Simulation summary

KBS3 (space group Cc, #9)
functional: r2SCAN
V/N: 22.4 A^3/atom

LaScSb (space group I4/mmm, #139)
functional: r2SCAN
calculated band-gap energy: 0.00 eV

Ca3Au5 (space group P-62m, #189)
functional: anisotropic Eliashberg theory in PBEsol
Tc (aniso. Eliashberg): 0.0 K

YGa3 (space group Pm-3m, #221)
functional: r2SCAN
magnetic moment per atom: 0.00 Bohr magnetons per atom

NaVF6 (space group P312, #149)
functional: r2SCAN
V/N: 13.7 A^3/atom

LiYZnAl (space group F-43m, #216)
functional: r2SCAN
magnetic moment per atom: 0.00 Bohr magnetons per atom

Sr3Nb6Si4O26 (space group Pmn2_1, #31)
functional: r2SCAN
magnetic moment per atom: 0.00 Bohr magnetons per atom

MoIrGa (space group F-43m)
functional: vdW-DF-cx
magnetic moment per atom: 0.00 Bohr magnetons per atom

Ca4Pd7Ge6 (space group Im-3m, #229)
functional: r2SCAN
calculated density: 7.13 g/cc
ΔE vs. competing phases: 30 meV per atom
cohesive energy: 4.29 eV atom⁻¹
Fermi-level density of states: 0.49 per eV per atom

TiCuH (space group P4/mmm, #123)
functional: r2SCAN
magnetic moment per atom: 0.00 Bohr magnetons per atom

Li2PbO3 (lithium metaplumbate) (space group C2/m, #12)
functional: r2SCAN
V/N: 10.8 A^3/atom

La2NI2Br (space group Ibam, #72)
functional: r2SCAN
magnetic moment per atom: 0.00 Bohr magnetons per atom